Simulation summary

We ran SevenNet-l3i5 (machine-learned potential) on Zn3Mg2STe4 (space group R3m) and found that its bulk modulus is 41 GPa.
When ordered Cu3In0.5Al0.5 (space group P-6m2) is calculated with PET-OMAD-S (machine-learned potential), the bulk modulus is 124 GPa.
When BaAg2TiF8 (space group P2/m) is calculated with PET-MAD-S 1.6 (machine-learned potential), the bulk modulus is 38 GPa.
We ran DFT-r2SCAN on AgNi4Sn (space group F-43m) and found that its bulk modulus is 163 GPa.
When SrSnSe2 (space group R-3m) is calculated with DFT-PBEsol, the bulk modulus is 50 GPa.
We ran DFT-PBEsol on TiRu2In (space group Fm-3m) and found that its bulk modulus is 213 GPa.
We ran PET-OMAD-S (machine-learned potential) on Al4NP3 (space group R3m) and found that its bulk modulus is 95 GPa.
When Sc4Au3 (space group R-3m) is calculated with SevenNet-l3i5 (machine-learned potential), the bulk modulus is 83 GPa.
We ran DFT-PBEsol on Pb6S5Te (space group C2/m) and found that its bulk modulus is 55 GPa.
We ran PET-OMat-S+D3(BJ) (machine-learned potential) on Hf2SnSSe5 (space group Cm) and found that its bulk modulus is 34 GPa.
We ran DFT-PBEsol on ordered Mg0.75Zn0.25Se (space group Cm) and found that its bulk modulus is 51 GPa.
When GaAl3N3Sb (space group Cm) is calculated with PET-MAD-S 1.6 (machine-learned potential), the bulk modulus is 90 GPa.
We ran PET-MAD-S 1.6 (machine-learned potential) on WRu2Cu (space group Pmmm) and found that its bulk modulus is 251 GPa.
When CdGaAsSe (space group R3m) is calculated with DFT-PBEsol, the bulk modulus is 60 GPa.
We ran DFT-PBEsol on Sr4Ag (space group Pm-3m) and found that its bulk modulus is 18 GPa.
When MgHg4SeTe4 (space group R3m) is calculated with DFT-PBEsol, the bulk modulus is 42 GPa.